With one-shot HSE06 on r2SCAN+rVV10 orbitals and geometries, we obtain for a free-standing (100) film of 6 cation layers cut from antipolar orthorhombic (Pbca) HfO2 (indexed on a 10.0 × 5.2 × 5.0 Å cell, with 4 H2O taken up on each face per 26 Å² cell) (remark: not checked against measurements; some molecules are loosely bound and turn easily; sensitive to the arrangement of H; the k-mesh can miss a band edge) an electron affinity measured from the bulk E$_C$ to the mean of the two surface vacuum levels of 2.52 eV.
Calculations on a free-standing (100) slab of polar orthorhombic (Pca21) Hf$_{0.5}$Zr$_{0.5}$O$_2$ with 6 cation layers (polar along c, Hf and Zr ordered in alternate layers, after adsorption of 2 NH$_3$ on each face of the 26 Å² cell) with r2SCAN+rVV10 (remark: not checked against measurements; sensitive to the arrangement of H; the k-mesh can miss a band edge) yield an electron affinity from the bulk CBM at the positive polar surface of -0.34 eV and a bulk-based EA of the negatively polarized surface of 0.38 eV.
Calculations on a free-standing ZrO$_2$ slab (parent phase: monoclinic P21/c, orientation: (110), cation layers: 8) (H$_2$O coverage of 1 per 39 Å² on each side) with r2SCAN+rVV10 (remark: not checked against measurements; sensitive to the arrangement of H; the k-mesh can miss a band edge) yield an electron affinity measured from the bulk E$_C$ to the mean of the two surface vacuum levels of 2.73 eV.
Calculations on a free-standing (101)-cut membrane of rutile-structured TiO$_2$ (P42/mnm) comprising 6 cationic layers ((2×1) surface cell of 50 Å², 5 H$_2$O adsorbed per side) with one-shot HSE06 on r2SCAN+rVV10 orbitals and geometries (remark: not checked against measurements; some molecules are loosely bound and turn easily; sensitive to the arrangement of H; one-shot gaps come out too wide in this compound; the k-mesh can miss a band edge) yield an E$_{vac}$ − E$_{CBM}$(bulk) at the surface with the higher vacuum level of 3.01 eV and an electron affinity (EA) based on the bulk conduction band edge, on the side where the vacuum level is lower of 2.75 eV.